Simulation summary

According to AM05, a neutral missing magnesium atom (site 3 of 3) in tetragonal Y4Mg5Sr in #123 (40-atom cell) has a density of states within about 0.4 eV of the Fermi energy of 1.067 states/eV per atom.
At the BEEF-vdW level, an erbium dopant on a platinum site in cubic Cu3Pt in #221 (1 in 8) shows a density of states within about 0.4 eV of the Fermi energy of 0.467 states/eV per atom, a spin polarization ratio near the Fermi energy of -24.42 %, a net spin magnetization integrated over the cell of 2.765 Bohr magnetons and a highest spin magnetic moment among all atomic sites of 2.582 Bohr magnetons.
At the v2-sregTM level, rhombohedral GaCu2AuSc4 in #166 shows a density of states within about 0.4 eV of the Fermi energy of 0.742 states/eV per atom.
At the optPBE-vdW level, tetragonal Pt3CoFe2 in #123 shows a density of states within about 0.4 eV of the Fermi energy of 0.937 states/eV per atom, a spin polarization ratio near the Fermi energy of -40.17 % and a highest spin magnetic moment among all atomic sites of 2.791 Bohr magnetons.